- jadeite (NaAlSi2O6) (C2/c): r2SCAN shifted to the HSE06 gap refractive index at 589 nm (at 31° from c) 1.63, refractive index at 589 nm (along b) 1.63, refractive index at 589 nm (at 48° from a) 1.64; vs lab value: refractive index = 1.66 (jadeite, at 589 nm, mean index)
- In2CrCl4 (I4/mmm): r2SCAN+U+rVV10 nearest neighbours (Cr–Cl) 2.42 Å, nearest neighbours (In–Cl) 3.11 Å
- CaAl3Ge (I4mm): r2SCAN formation energy -0.3 eV per atom
- K3TlCe2Se6 (C2/m): r2SCAN+rVV10 formation energy -1.6 eV per atom
- Rb12O5F2 (C2/m): r2SCAN+rVV10 electron density of states mass 0.41 m_e, effective density of conduction states at 300 K 6.5e+18 per cm³, distance to the next conduction band 1.27 eV, hole mass 7.3 m_e, hole density of states mass 8.0 m_e, effective density of valence states at 300 K 5.7e+20 per cm³
- MgV2O6 (P2_1): r2SCAN electrons per atom (filled shells, V 3d) 2.9, band centre from the valence band top (filled shells, V 3d) -4.02 eV, electrons per atom (filled shells, O 2p) 4.8, band centre from the valence band top (filled shells, O 2p) -3.05 eV
- Cs3Cu2MnBr8 (P-3m1): HSE06 calculated gap of one spin 4.32 eV
- Co3Pt (I4/mmm): r2SCAN resistivity times mean free path along worst axis 9.47 ×10⁻¹⁶ Ω m², spin polarisation of current 49 %
- Sr3Ni2Sn4 (C2/m): r2SCAN mean interband ε2 from 800 to 2500 nm 24
- FeGa2SnO6 (P1): HSE06 calculated band gap 1.1 eV
- Rb3Cu2InF9 (C2/m): r2SCAN magnetisation 0.051 T, spin polarisation at Fermi level -100 %
- Ba2Ir3PdSb4 (P-4m2): r2SCAN states at the Fermi level per eV per atom of its element (Ba 5d) 0.43, states at the Fermi level per eV per atom of its element (Ir 5d) 0.69, states at the Fermi level per eV per atom of its element (Pd 4d) 0.36, states at the Fermi level per eV per atom of its element (Sb 5s) 0.031, states at the Fermi level per eV per atom of its element (Sb 5p) 0.42
- V3W3Ge2 (R32): r2SCAN interband ε2 (0.5 eV) 52, interband ε2 (0.75 eV) 51, interband ε2 (1 eV) 42, interband ε2 (1.25 eV) 36, interband ε2 (1.5 eV) 37, interband ε2 (2 eV) 34
- TlHgBr3 (P2_1/m): r2SCAN+rVV10 electron mass within layers 0.54 m_e, electron density of states mass 0.65 m_e, effective density of conduction states at 300 K 1.3e+19 per cm³, distance to the next conduction band 0.34 eV, hole mass 0.98 m_e, hole mass within layers 1.0 m_e
- Ti4FeSb2 (I4/mcm): r2SCAN states at the Fermi level 0.56 per eV per atom
- HfTaB2 (Amm2): r2SCAN mean Bader charge (Hf) 1.50 e, mean Bader charge (Ta) 0.90 e, mean Bader charge (B) -1.20 e
- Au6InSn (P4/mmm), 119Sn Mössbauer spectrum: r2SCAN isomer shift against CaSnO3 or SnO2 (Sn) 2.20 mm/s, quadrupole splitting (Sn) -0.14 mm/s, field gradient Vzz (Sn) 1.72 ×10²¹ V/m², field gradient's asymmetry (Sn) 0.00
- Li3PrP2 (P-3m1): r2SCAN (remark: 4f levels left out) energy above hull 0.0 meV/atom, density 3.55 g/cm³
- Rh2Zn5Ga (Pbam): r2SCAN interband ε2 (3 eV) 9.1, interband ε2 (5 eV) 11
- TmNiSb (F-43m): r2SCAN elastic constant (C11) 214 GPa, elastic constant (C12) 49.4 GPa, elastic constant (C44) 59.4 GPa
- Ir2Cu (P-3m1), 193Ir Mössbauer spectrum: r2SCAN isomer shift against Ir metal (Ir) 0.18 mm/s
- FeRh5Zn2 (I4/mmm): r2SCAN states at the Fermi level per eV per atom of its element (Fe 3d) 0.32, states at the Fermi level per eV per atom of its element (Rh 4d) 0.74, states at the Fermi level per eV per atom of its element (Zn 3d) 0.016
- monoclinic Ho2O3: HSE06 (remark: 4f levels left out) calculated least direct gap 5.84 eV; vs lab value: Ho2O3 (Ia-3): band gap = 5.42 eV
- MnPd6Sb2 (C2/m), 121Sb Mössbauer effect: r2SCAN isomer shift against InSb (Sb) 1.71 mm/s, quadrupole coupling (Sb) 1.72 mm/s, field gradient Vzz (Sb) -3.92 ×10²¹ V/m², field gradient's asymmetry (Sb) 0.56